First-principles data

crystal	space group	system	theory	remark	result
CoBO<sub>3</sub>	R-3c, No. 167	interstitial Co (Co<sub>i</sub>)	r2SCAN with HSE06 band edges	further charges may be stable	ZPL position for hole capture by a center of charge 0 1.84 eV; lattice relaxation energy for hole capture by the 0 charge state 0.24 eV; mean phonon energy of the q → q + 1 hole-capture transition with q = 0 75 meV; emission maximum assuming radiative hole capture by a center of charge 0 1.59 eV; FWHM at 300 K of the luminescence from hole capture by a centre of charge 0 0.33 eV
BaIn<sub>2</sub>O<sub>4</sub>	P2<sub>1</sub>/m, No. 11	substitutional Ni on the In site (Ni<sub>In</sub>), site 2e at 0.84 0.25 0.89	r2SCAN with HSE06 band edges	-	zero-phonon line for electron capture in charge state +1 2.20 eV; reorganisation energy λ for electron capture by a centre of charge +1 1.08 eV; avg. phonon energy (e⁻ capture at q = +1) 59 meV; lower bound on the Huang–Rhys factor S for electron capture in charge state +1 18.3; classical electron capture barrier for charge state +1 0.29 eV; photoluminescence peak energy for radiative recombination of a conduction-band electron with the defect in charge state +1 1.13 eV
La6WO12	R-3	interstitial W	r2SCAN with HSE06 band edges	further charges may be stable	ZPL position for hole capture by a center of charge +5 2.44 eV; lattice relaxation energy for hole capture by the +5 charge state 1.02 eV; mean phonon energy of the q → q + 1 hole-capture transition with q = +5 60 meV; Huang–Rhys factor S (lower bound, hole capture, q = +5) 16.9; classical barrier for nonradiative hole capture in charge state +5 0.50 eV; emission maximum assuming radiative hole capture by a center of charge +5 1.42 eV
CsTa3O6(SeO3)2	P-3m1	Cl on O's site, site 6i at 0.49 0.51 0.82	r2SCAN with HSE06 band edges	-	ZPL position for hole capture by a center of charge 0 3.18 eV; lattice relaxation energy for hole capture by the 0 charge state 1.77 eV; mean phonon energy of the q → q + 1 hole-capture transition with q = 0 42 meV; classical barrier for nonradiative hole capture in charge state 0 0.28 eV; emission maximum assuming radiative hole capture by a center of charge 0 1.40 eV; FWHM at 300 K of the luminescence from hole capture by a centre of charge 0 0.78 eV
BaAl(BO3)F2	P-62c	V on Al's site	r2SCAN with HSE06 band edges	-	zero-phonon line for electron capture in charge state +1 4.79 eV; reorganisation energy λ for electron capture by a centre of charge +1 1.30 eV; avg. phonon energy (e⁻ capture at q = +1) 96 meV; lower bound on the Huang–Rhys factor S for electron capture in charge state +1 13.6; classical electron capture barrier for charge state +1 2.33 eV; photoluminescence peak energy for radiative recombination of a conduction-band electron with the defect in charge state +1 3.49 eV
RbZn<sub>2</sub>(HPO<sub>4</sub>)(PO<sub>4</sub>)	P-1, No. 2	interstitial Zn (Zn<sub>i</sub>)	r2SCAN with HSE06 band edges	further charges may be stable	zero-phonon line for electron capture in charge state +1 3.02 eV; reorganisation energy λ for electron capture by a centre of charge +1 1.93 eV; photoluminescence peak energy for radiative recombination of a conduction-band electron with the defect in charge state +1 1.09 eV; 300 K emission peak width (FWHM) for capture of a CBM electron by the +1 charge state 0.84 eV
M'-type lutetium tantalate	-	substitutional W on the Ta site (W<sub>Ta</sub>)	r2SCAN with HSE06 band edges	-	ZPL position for hole capture by a center of charge 0 3.96 eV; lattice relaxation energy for hole capture by the 0 charge state 0.86 eV; mean phonon energy of the q → q + 1 hole-capture transition with q = 0 82 meV; emission maximum assuming radiative hole capture by a center of charge 0 3.10 eV; FWHM at 300 K of the luminescence from hole capture by a centre of charge 0 0.65 eV
Zr<sub>3</sub>O<sub>3</sub>N<sub>2</sub>	Cm, No. 8	substitutional Nb on the Zr site (Nb<sub>Zr</sub>), site 2a at 0.67 0 0.19	r2SCAN with HSE06 band edges	-	ZPL position for hole capture by a center of charge 0 3.09 eV; lattice relaxation energy for hole capture by the 0 charge state 0.67 eV; mean phonon energy of the q → q + 1 hole-capture transition with q = 0 80 meV; Huang–Rhys factor S (lower bound, hole capture, q = 0) 8.3; classical barrier for nonradiative hole capture in charge state 0 2.20 eV; emission maximum assuming radiative hole capture by a center of charge 0 2.42 eV
NaAlSiO<sub>4</sub>	Pca2<sub>1</sub>, No. 29	substitutional vanadium on the Al site, site 4a at 0.22 0.55 -0.0	r2SCAN with HSE06 band edges	-	ZPL position for hole capture by a center of charge 0 3.31 eV; lattice relaxation energy for hole capture by the 0 charge state 1.31 eV; mean phonon energy of the q → q + 1 hole-capture transition with q = 0 96 meV; Huang–Rhys factor S (lower bound, hole capture, q = 0) 13.6; classical barrier for nonradiative hole capture in charge state 0 0.77 eV; emission maximum assuming radiative hole capture by a center of charge 0 2.00 eV
CuAsO<sub>4</sub>	C2/m, No. 12	substitutional W on the As site (W<sub>As</sub>)	r2SCAN+rVV10 with HSE06 band edges	-	ZPL position for hole capture by a center of charge 0 1.37 eV; lattice relaxation energy for hole capture by the 0 charge state 0.18 eV; mean phonon energy of the q → q + 1 hole-capture transition with q = 0 66 meV; emission maximum assuming radiative hole capture by a center of charge 0 1.19 eV; FWHM at 300 K of the luminescence from hole capture by a centre of charge 0 0.28 eV
wurtzite GaN	P63mc	Eu on Ga's site	r2SCAN with HSE06 band edges	-	ZPL position for hole capture by a center of charge -1 2.63 eV; lattice relaxation energy for hole capture by the -1 charge state 0.44 eV; mean phonon energy of the q → q + 1 hole-capture transition with q = -1 71 meV; emission maximum assuming radiative hole capture by a center of charge -1 2.19 eV; FWHM at 300 K of the luminescence from hole capture by a centre of charge -1 0.44 eV
Ca3ZrSi2O9	P21/c	Nb on Zr's site	r2SCAN with HSE06 band edges	-	ZPL position for hole capture by a center of charge 0 4.14 eV; lattice relaxation energy for hole capture by the 0 charge state 1.27 eV; mean phonon energy of the q → q + 1 hole-capture transition with q = 0 73 meV; Huang–Rhys factor S (lower bound, hole capture, q = 0) 17.3; classical barrier for nonradiative hole capture in charge state 0 1.62 eV; emission maximum assuming radiative hole capture by a center of charge 0 2.87 eV
Al<sub>4</sub>TiO<sub>8</sub>	C2/m, No. 12	substitutional vanadium on the Ti site	r2SCAN with HSE06 band edges	-	ZPL position for hole capture by a center of charge 0 2.10 eV; lattice relaxation energy for hole capture by the 0 charge state 0.97 eV; mean phonon energy of the q → q + 1 hole-capture transition with q = 0 86 meV; Huang–Rhys factor S (lower bound, hole capture, q = 0) 11.3; classical barrier for nonradiative hole capture in charge state 0 0.33 eV; emission maximum assuming radiative hole capture by a center of charge 0 1.13 eV
Sc11Nb3O24	P1	interstitial O	r2SCAN with HSE06 band edges	-	zero-phonon line for electron capture in charge state +1 3.67 eV; reorganisation energy λ for electron capture by a centre of charge +1 0.90 eV; avg. phonon energy (e⁻ capture at q = +1) 69 meV; classical electron capture barrier for charge state +1 2.13 eV; photoluminescence peak energy for radiative recombination of a conduction-band electron with the defect in charge state +1 2.77 eV; 300 K emission peak width (FWHM) for capture of a CBM electron by the +1 charge state 0.63 eV
GaAl3As4	P-43m	interstitial Al	r2SCAN with HSE06 band edges	further charges may be stable	zero-phonon line for electron capture in charge state +3 1.12 eV; reorganisation energy λ for electron capture by a centre of charge +3 0.08 eV; avg. phonon energy (e⁻ capture at q = +3) 28 meV; photoluminescence peak energy for radiative recombination of a conduction-band electron with the defect in charge state +3 1.04 eV; 300 K emission peak width (FWHM) for capture of a CBM electron by the +3 charge state 0.16 eV